r²SCAN+rVV10 predicts that Cd2MgTe4Zn(110) (#82) has a surface formation energy of 0.4 J m-2.